Simulation summary

Crystal; Symmetry; Case; Functional; Remark; Result
Au6Ag(001) surface; No. 12; 19.1 Å film; GGA-PBEsol; -; work function Φ 5.09 eV
Hg3Zn3Se3Te2S; No. 157; Al_{Zn}, 1 in 9; GGA-PBE; -; calculated energy gap between occupied and unoccupied states 0.000 eV
YNbO4; P21; (100) surface, 5.1 Å film; GGA-PBE; -; ionization potential 6.83 eV
NbWTe3S; -; 2D slab; GGA-PBEsol; -; mixing enthalpy ΔH_mix with respect to NbWS4 and NbWTe4 in the same 2D structure 18.10 meV atom⁻¹
1T-PtTe2; -; H_{i}×, 27-atom cell, Pt-rich; GGA-PBEsol; doubtful: it includes the strain energy of another functional's geometry; formation energy 0.48 eV
BaSrNb2O6; P4/mmm; -; GGA-PBE; -; average DOS within approximately ±0.4 eV of the Fermi level 0.257 states/eV per atom
FeAlF5(100) surface; No. 71; 3.6 Å film; PET-OMat-S (machine-learned potential); -; E_surf 0.46 J/m²
SrCaOsH6; F-43m; -; GGA-PBE; -; enthalpy of mixing ΔH_mix from the Fm-3m end members Sr2OsH6 and Ca2OsH6 11.16 meV atom⁻¹
corundum-type In2O3; No. 167; -; r²SCAN+D3(BJ); doubtful; hole effective mass (harmonic mean over directions) 1.701 m₀
RuCoSi2; No. 4; -; MACE-MPA-0 (machine-learned potential); -; "Hill shear modulus 119.6 GPa; modulus of elasticity (Hill average) 303.2 GPa"
Al5BN6; P-62m; -; rVV10; -; "theoretical density 2.523 g/cm^3; mean nearest-neighbour distance 1.697 Å; a-axis length 5.273 Å; lattice parameter c 6.278 Å; average nearest-neighbor distance around B (CN = 3) 1.523 Å; average nearest-neighbor distance around Al (CN = 3) 1.809 Å"
gray tin (Sn); -; -; PBEsol+D3; doubtful; average DOS within approximately ±0.2 eV of the Fermi level 0.061 states/eV per atom
CdZnTe2(11-20) surface; No. 156; 6.8 Å film; GGA-PBE; -; "mean nearest-neighbour distance 2.683 Å; slab thickness d between the centres of the outermost atoms 5.029 Å; minimum interatomic distance 2.610 Å"
CdHg4Se4Te; Imm2; Tl substituting for Hg (site 4 of 4), 1 in 12; r²SCAN; doubtful: it includes the strain energy of another functional's geometry; substitution energy 0.27 eV
GaAl2P3(010) surface; No. 44; 5.8 Å film; DFT-LDA; -; CBM depth below vacuum 5.22 eV
Li8SO3; No. 221; -; r²SCAN; -; εs 9.5